Simulation summary

* Sn₂Pb₂Se₂STe [Cm, #8], +2% isotropic strain within the (001) plane: PBEsol (remark: doubtful: the gap is so narrow that the bands may be crossed or inverted) calculated smallest valence-to-conduction band gap at the same k-point 0.099 eV
* Ti2Ru3Al [P4/mmm]: BLYP density of states within about 0.2 eV of the Fermi energy 0.392 states/eV per atom